According to PBE0-D3(BJ)//ωB97X-D3(BJ), the gas-phase dissociative ionization e⁻ + Cu(acac)(py) → Cu(py) + acac⁺ (rearranged) + 2 e⁻ (acac: acetylacetonato, py: pyridine) (remark: not checked against measurements) has a thermodynamic threshold energy at 0 K of 12.38 eV.
According to r2SCAN+rVV10 on rescaled r2SCAN geometries, Ar_i migration in hexagonal Ti (P6_3/mmc) (remark: not checked against measurements) has a migration energy for three-dimensional diffusion excluding zero-point energy of 1.08 eV and a 3D diffusion barrier with r2SCAN zero-point correction of 1.06 eV.